Formula, Case, Theory, Remark, "Core-level Ir 4f7/2 binding-energy shift (relative to Ir bonded to 9 C in gaseous Ir(MeCp)(chd), after adding the adsorbate-free surface's work function) [eV]"
Cu(111) (clean surface), "Ir atom (bonded to 5 C, and to 4 Cu of the surface) of intact adsorbed (1,3-cyclohexadiene)(methylcyclopentadienyl)iridium, surface coverage 0.67 nm⁻²", PBEsol ΔSCF on r2SCAN+rVV10 geometries, "not checked against measurements; partly dissociated, with a bond stretched by over 18%; less sure for a transition metal in a compound", -1.09